Simulation summary

Formula & Space group & System & Functional & Remark & Volume [Å³ per atom] \\
\hline
AlNi$_2$Pd & #123 & at 5 GPa & HSE12 & doubtful: the cell isn't fully relaxed & 12 \\
Ag$_2$BaSn$_3$ & #191 & - & vdW-DF3-opt1 & - & 26 \\
PdPtSn2S8 & P-1 & - & r2SCAN+D3(BJ) & - & 21 \\
Ge$_4$SiSn$_3$ & #8 & at 1 GPa & r2SCAN & - & 27 \\